Calculated properties

HfIn6Ti5 (No. 71), neutral vacant In site (Va_In) (next to 1 Hf, 4 In and 7 Ti), 36 atoms per supercell
functional: r²SCAN
average displacement of first-nearest-neighbor atoms away from the defect site: -0.036 angstrom
largest host-atom relaxation distance: 0.142 angstrom

Nb14WPt (Cmmm), neutral Nb vacancy (site 2 of 6), 32-atom cell
functional: r²SCAN
average displacement of first-nearest-neighbor atoms away from the defect site: -0.049 angstrom
largest host-atom relaxation distance: 0.065 angstrom